DFT results

At the PBEsol level, Si: silicon with 1 As and 1 B added, and 3 Si removed, structure 389fe6 shows an energy difference ΔE with respect to the starting configuration of -0.19 eV.